formula; space group; system; functional; remark; result
monoclinic Hf2ZrPd4As4; Pm; -; r²SCAN; metallic, and in good metals electrons carry most of the heat; "bulk over shear modulus 2.44; longitudinal sound speed 4.61 km/s; transverse sound speed 2.37 km/s; mean sound speed 2.66 km/s; Debye temperature 302 K; minimum lattice thermal conductivity 0.76 W/(m K)"
tetragonal Ca2Ir3CuSn4; P-4m2; 193Ir Mössbauer spectroscopy; r²SCAN; -; mean isomer shift against Ir metal 0.23 mm/s
Rb2LiRuBr6; C2/m; -; HSE06; -; sizes of the largest moments within atomic spheres (Ru) 0.82 μB
trigonal Mg2Al2Se5; P-3m1; -; r2SCAN+rVV10; -; hydrostatic bulk modulus 37.5 GPa
NaBaSbS3; P21/c; -; r2SCAN+rVV10 shifted to the HSE06 gap; -; "refractive index at long wavelengths 2.34; electronic permittivity 5.49; refractive index at 589 nm 2.52; birefringence at long wavelengths 0.168; birefringence at 589 nm 0.234; onset of direct absorption at 1 per μm 2.76 eV"
hexagonal Hf5Ga3; P63/mcm; -; r²SCAN; metallic, and in good metals electrons carry most of the heat; "bulk over shear modulus 1.58; longitudinal sound speed 4.48 km/s; transverse sound speed 2.63 km/s; mean sound speed 2.91 km/s; Debye temperature 322 K; minimum lattice thermal conductivity 0.75 W/(m K)"
hexagonal NiAuS2; P63/mmc; -; r²SCAN; -; "mean Bader basin volume (Ni) 9.4 Å³; mean Bader basin volume (Au) 23.9 Å³; mean Bader basin volume (S) 18.5 Å³"
triclinic C16H12AgClN2O4S; P-1; -; r2SCAN+rVV10; -; energy of formation 0.02 eV per atom